| Crystal | System | Functional | Remark | Result |
|---|---|---|---|---|
| Ir(100) with adsorbed Ir(CH₂CHCH₂)(CH₂CHCH) | - | rev-vdW-DF2 | this method missed its lab check | formation energy relative to Ir(s), CH₄(g) and H₂(g) 3.80 eV |
| O interstitial close to the Si(001)/Si₂N₂O interface | 1.8 Å into the Si from interface 2, bonded to 2 Si at charge 0, bonded to 2 Si at charge -2, Fermi level at the VBM of Si, against O2 molecules | HISS | one site in one model; not checked against measurements | ΔHf (q = 0) -4.01 eV; ΔHf (q = -1) 0.36 eV; ΔHf (q = -2) 1.26 eV |
| CHOH adsorbed on Ru(0001) precovered with 3.1 Me-amd per nm² | 1.59 nm² cell, Me-amd: N,N'-dimethylacetamidinate | r2SCAN+rVV10//rev-vdW-DF2 | the same calculation in rev-vdW-DF2 missed its lab check on clean surfaces; an adsorbed state may be short-lived | ΔEf (vs. CH₄(g), H₂O(g), H₂(g)) 1.45 eV |
| C_i near SiO₂/4H-SiC on the polar (0001) and (0001̄) faces (model 3) | 0.9 Å into the amorphous SiO2 from interface 1, the Si face, (0001), of 4H-SiC against SiO2, bonded to 1 C + 1 H at charge +2, bonded to 1 C + 1 H + 1 Si at charge -2, Fermi level at the VBM of 4H-SiC, against graphite | r²SCAN | one site in one model; the defect moves or rebonds away from this site; not checked against measurements | ΔHf (q = +2) 0.60 eV; ΔHf (q = +1) 0.59 eV; ΔHf (q = 0) 1.15 eV; ΔHf (q = -1) 4.08 eV; ΔHf (q = -2) 7.38 eV |
| dmap adsorbed on Al-terminated Ni2Al3(10-11) | dmap: 1-dimethylamino-2-propoxide | rev-vdW-DF2 | this method missed its lab check | E_form using CH₄, H₂O, NH₃ and H₂ gases as references 1.88 eV |
| SiH₃SiHSiH₃ adsorbed on the Si-precovered (13.7 nm⁻²), Co/Si-terminated (100) surface of CoSi | 1.17 nm² cell | r2SCAN+rVV10//rev-vdW-DF2 | the same calculation in rev-vdW-DF2 missed its lab check on clean surfaces; the slab's lower magnetic state isn't used | formation energy w.r.t. SiH₄(g) + H₂(g) -0.99 eV; adsorption energy relative to that on the clean surface (positive = destabilized) 2.97 eV |
| interstitial O near the interface of amorphous HfO2 on amorphous InGaZn4O7 | 1.6 Å into the amorphous HfO2 from interface 2, bonded to 1 O at charge +2, bonded to 1 Hf + 1 In + 2 Zn at charge -2, Fermi level at the VBM of amorphous InGaZn4O7, against O2 molecules | HSE | one site in one model; the defect moves or rebonds away from this site; its depth differs with its charge; not checked against measurements | ΔHf (q = -1) 2.87 eV; ΔHf (q = -2) 4.86 eV |
| Al(MeCp)(CH3) adsorbed on Al-terminated D023-ZrAl3(110) | - | optB88-vdW//rev-vdW-DF2 | the same calculation in rev-vdW-DF2 missed its lab check; some starts fell apart, so it may be short-lived | formation energy relative to Al(s), CH₄(g) and H₂(g) 5.54 eV |